DFT results

Q: What does VASP (PBEsol) give for a Σ5(210) Fe boundary containing Sn solute?
A: The energy change on solute segregation is -0.845 eV per solute, the segregation energy of the least strongly bound solute atom is -0.845 eV and the grain boundary excess length is 1.32 Å.

Task: estimate the DFT-r2SCAN result for AlOF in Fddd.
Answer: volume 8.7 Å³ per atom

Q: What does r²SCAN+rVV10 give for CsLaPt4 in R-3m?
A: The magnetic moment per atom is 0.00 μB per atom.

Q: What does HSE (33% exact exchange) with PBEsol spin-orbit shift give for GaAs grown at 900 °C (anion share 0.65) with Be at a doping level of 10^20 cm⁻³?
A: The acceptor ionization energy is 0.0205 eV.

Q: What does DFT-r2SCAN give for Na4Mg3Sb2O10 in P1?
A: The formation energy from the elements is -2.16 eV atom⁻¹.

Task: estimate the r²SCAN+rVV10 result for the (001) face of monoclinic Y2O2(SeO3) in P21/m, #11.
Answer: IE (semilocal DFT) 6.36 eV and electron affinity Eea calculated with a semilocal XC functional 1.84 eV

Task: estimate the r²SCAN+rVV10 result for the alpha-LiAlO2 (10-14) surface in R-3m, #166.
Answer: ionization potential 6.21 eV

Task: estimate the r²SCAN+rVV10 result for cubic Cu4HfTe4 in P-43m, #215.
Answer: magnetic moment per atom 0.00 μB per atom